HSE06 hybrid DFT gives a Vac_Al center in aluminum orthovanadate in C2/m, monoclinic (remark: further charges may be stable) a charge-state transition level (3-/+) referenced to the VBM of 1.69 eV and a charge-state transition level (3-/+) under the CBM of 2.18 eV.